| Crystal | System | Theory | Remark | Result |
|---|---|---|---|---|
| amorphous Ga-Zn-O with Ga:Zn = 1:1 | O atom (bonded to 2 Ga and 1 Zn; 2.59 Å from the defect) at an O vacancy (charge 0; the missing O was bonded to 2 Ga and 1 Zn; nearest metals Ga at 1.4 Å, Zn at 1.8 Å, Ga at 2.0 Å, Zn at 3.1 Å and Zn at 3.2 Å) | r2SCAN meta-GGA | such values missed their lab check; a learned potential made the glass | C_Q (e²qQ/h) of ¹⁷O 4.83 MHz; quadrupolar asymmetry parameter η_Q 0.82 |
| amorphous In-Zn-O with In:Zn = 5:1 | O atom (bonded to 2 In and 1 Zn at 1.93 to 2.16 Å), sample 5, generated by quenching, no defect introduced | HSE06 on r2SCAN geometries | such values missed their lab check; a learned potential made the glass | C_Q (e²qQ/h) of ¹⁷O -4.20 MHz |